When AuZn8Ga2 (C2/m) is calculated with r2SCAN, the Ga 4p PDOS per atom integrated over occupied states is 3.2 and the DOS-weighted average of E − EF over occupied Ga 4p states is -3.76 eV.

We ran r2SCAN on RhRu2 (Cm) and found that its Ru 4d PDOS per atom integrated over occupied states is 7.1, its DOS-weighted average of E − EF over occupied Ru 4d states is -3.29 eV, its Rh 4d PDOS per atom integrated over occupied states is 8.1 and its DOS-weighted average of E − EF over occupied Rh 4d states is -3.54 eV.

We ran r2SCAN on F2Ga (C2/c) and found that its Ga 4s PDOS per atom integrated over occupied states is 1.1, its gallium 4s band centre (filled states only, valence band top at zero) is -3.01 eV, its Ga 4p PDOS per atom integrated over occupied states is 0.6, its gallium 4p band centre (filled states only, valence band top at zero) is -5.25 eV, its F 2p PDOS per atom integrated over occupied states is 5.5 and its fluorine 2p band centre (filled states only, valence band top at zero) is -4.84 eV.

We ran r2SCAN+U on SrCeO2Br (Cmc21) and found that its Br 4p PDOS per atom integrated over occupied states is 5.6 and its bromine 4p band centre (filled states only, valence band top at zero) is -4.96 eV.

We ran r2SCAN+U on CrMo2O8Tl (Pnma) and found that its Mo 4d PDOS per atom integrated over occupied states is 3.4, its molybdenum 4d band centre (filled states only, valence band top at zero) is -4.51 eV, its O 2p PDOS per atom integrated over occupied states is 4.8 and its oxygen 2p band centre (filled states only, valence band top at zero) is -2.92 eV.

We ran r2SCAN on Ag5Al4 (P-1) and found that its Ag 4d PDOS per atom integrated over occupied states is 9.8, its DOS-weighted average of E − EF over occupied Ag 4d states is -5.76 eV, its Al 3p PDOS per atom integrated over occupied states is 2.4 and its DOS-weighted average of E − EF over occupied Al 3p states is -4.23 eV.

We ran r2SCAN on Al3Au4Sn (Pmm2) and found that its Au 5d PDOS per atom integrated over occupied states is 9.6, its DOS-weighted average of E − EF over occupied Au 5d states is -5.58 eV, its Al 3p PDOS per atom integrated over occupied states is 2.2, its DOS-weighted average of E − EF over occupied Al 3p states is -4.30 eV, its Sn 5s PDOS per atom integrated over occupied states is 1.6 and its DOS-weighted average of E − EF over occupied Sn 5s states is -7.35 eV.

We ran r2SCAN on VNi5In (P4/mmm) and found that its In 5p PDOS per atom integrated over occupied states is 2.4 and its DOS-weighted average of E − EF over occupied In 5p states is -3.31 eV.